Simulation summary

optB88-vdW gives ordered Ga0.5Al0.5As0.5Sb0.5 [P3m1] (remark: doubtful) an elastic constant C44 of 25.92 GPa, a Poisson's ratio (Hill average) of 0.258, a Vickers hardness (empirical estimate) of 4.445 GPa, a longitudinal speed of sound in a polycrystal of 4.494 km/s, a transverse speed of sound in a polycrystal of 2.567 km/s and an elastic Debye temperature of 282.2 K. SevenNet-l3i5 (machine-learned potential) gives ordered InP0.5Sb0.5 [P3m1] an elastic constant C44 of 16.43 GPa, a Poisson's ratio (Hill average) of 0.311, a Vickers hardness (empirical estimate) of 2.801 GPa, a longitudinal speed of sound in a polycrystal of 3.673 km/s, a transverse speed of sound in a polycrystal of 1.923 km/s and an elastic Debye temperature of 202.5 K. PET-OMat-S (machine-learned potential) predicts that the Ru-Rh-Ni compound RuRhNi [I4mm] has an elastic constant C44 of 166.8 GPa, a Poisson's ratio (Hill average) of 0.271, a longitudinal speed of sound in a polycrystal of 6.085 km/s, a transverse speed of sound in a polycrystal of 3.411 km/s and an elastic Debye temperature of 481.3 K. DFT (PBEsol) gives ScTe [Fm-3m] an elastic constant C44 of 14.69 GPa. SevenNet-l3i5 (machine-learned potential) gives the Co-Ir-Ni-Al compound CoIr2NiAl4 [I4mm] (remark: doubtful: it relaxed to a cell whose proportions differ from the given one's by over 8%) an elastic constant C44 of 77.76 GPa, a Poisson's ratio (Hill average) of 0.377, a longitudinal speed of sound in a polycrystal of 5.387 km/s, a transverse speed of sound in a polycrystal of 2.397 km/s and an elastic Debye temperature of 342.5 K. PET-OMAD-S (machine-learned potential) gives InAl2As3 (indium aluminum arsenide) [P3m1] (using the InAl2Sb3 cell parameters) an elastic constant C44 of 24.35 GPa, a Poisson's ratio (Hill average) of 0.036, a longitudinal speed of sound in a polycrystal of 3.898 km/s, a transverse speed of sound in a polycrystal of 2.704 km/s and an elastic Debye temperature of 279.1 K. PET-OMat-S (machine-learned potential) predicts that the Ru-Rh compound Ru9Rh [P-6m2] has an elastic constant C44 of 141.1 GPa, a Poisson's ratio (Hill average) of 0.259, a longitudinal speed of sound in a polycrystal of 6.479 km/s, a transverse speed of sound in a polycrystal of 3.697 km/s and an elastic Debye temperature of 510.1 K. PET-OMAD-S (machine-learned potential) predicts that TaWB2 (tantalum tungsten boride) [R-3m] has an elastic constant C44 of 184.6 GPa, a Poisson's ratio (Hill average) of 0.266, a longitudinal speed of sound in a polycrystal of 5.671 km/s, a transverse speed of sound in a polycrystal of 3.202 km/s and an elastic Debye temperature of 471.5 K. PET-OMat-S+D3(BJ) (machine-learned potential) gives InGa3Te2Se2 [P3m1] an elastic constant C44 of 11.19 GPa. PET-MAD-S 1.6 (machine-learned potential) gives WIrO6 (tungsten iridium oxide) [P4/mmm] an elastic constant C44 of 65.87 GPa. MACE-MPA-0 (machine-learned potential) predicts that HfVTiN3 (hafnium vanadium titanium nitride) [P3m1] has an elastic constant C44 of 140.6 GPa, a Poisson's ratio (Hill average) of 0.277, a longitudinal speed of sound in a polycrystal of 6.852 km/s, a transverse speed of sound in a polycrystal of 3.803 km/s and an elastic Debye temperature of 585.4 K. SevenNet-l3i5 (machine-learned potential) gives SrHfO2F2 [R3m] an elastic constant C44 of 70.24 GPa, a Poisson's ratio (Hill average) of 0.321, a longitudinal speed of sound in a polycrystal of 5.197 km/s, a transverse speed of sound in a polycrystal of 2.667 km/s and an elastic Debye temperature of 372.9 K. PET-MAD-S 1.6 (machine-learned potential) predicts that YSc2GaN4 (yttrium scandium gallium nitride) [R3m] has an elastic constant C44 of 98.47 GPa. PET-OMat-S (machine-learned potential) gives ordered YSc0.5Ga0.5N2 [R-3m] an elastic constant C44 of 66.20 GPa. PET-OMAD-S (machine-learned potential) gives BeZn4Te5 (beryllium zinc telluride) [I-4m2] an elastic constant C44 of 33.33 GPa, a Poisson's ratio (Hill average) of 0.286, a longitudinal speed of sound in a polycrystal of 3.856 km/s, a transverse speed of sound in a polycrystal of 2.110 km/s and an elastic Debye temperature of 234.1 K. PET-OMAD-S (machine-learned potential) gives Ge2SnN4 [R3m] an elastic constant C44 of 125.2 GPa, a Poisson's ratio (Hill average) of 0.226, a Vickers hardness (empirical estimate) of 20.20 GPa, a longitudinal speed of sound in a polycrystal of 7.420 km/s, a transverse speed of sound in a polycrystal of 4.415 km/s and an elastic Debye temperature of 653.1 K. PET-OMAD-S+D3(BJ) (machine-learned potential) predicts that SnSi5C6 [P3m1] has an elastic constant C44 of 119.9 GPa. rigid-ion Morse (force field) gives LiAlO2 (lithium aluminum oxide) [P4_12_12] an elastic constant C44 of 53.10 GPa, a Poisson's ratio (Hill average) of 0.418, a longitudinal speed of sound in a polycrystal of 7.542 km/s, a transverse speed of sound in a polycrystal of 2.823 km/s and an elastic Debye temperature of 442.5 K. Experimentally, LiAlO2 (phase not stated) has a Debye temperature of 676 K (calorimetric, low-temperature heat capacity). MACE-MPA-0+D3(BJ) (machine-learned potential) gives LaScAl2O6 (lanthanum scandium aluminum oxide) [R3] an elastic constant C44 of 94.59 GPa, a Poisson's ratio (Hill average) of 0.256, a longitudinal speed of sound in a polycrystal of 7.888 km/s, a transverse speed of sound in a polycrystal of 4.521 km/s and an elastic Debye temperature of 683.5 K. PET-MAD-S 1.6 (machine-learned potential) predicts that ordered In0.5Ga0.5S [P4/mmm] has an elastic constant C44 of 24.10 GPa. rigid-ion Morse (force field) predicts that Sr2CaTi2O7 (strontium calcium titanium oxide) [I4mm] has an elastic constant C44 of 65.20 GPa. PET-OMAD-S (machine-learned potential) predicts that Ga2AlSbAs2 [P3m1] has an elastic constant C44 of 29.07 GPa. DFT (PBE) gives Sc6Cr2CN [Fm-3m] an elastic constant C44 of 57.30 GPa and a largest spin moment on one atom of 3.894 μB. PET-OMat-S+D3(BJ) (machine-learned potential) gives BiAgSeTe [R3m] an elastic constant C44 of 25.23 GPa.